CsLiO2 (C2/c, monoclinic) was studied in SevenNet-l3i5 (machine-learned potential) (remark: doubtful: it relaxed to a cell whose proportions differ from the given one's by over 8%), where its volume equals 22 Å³/atom.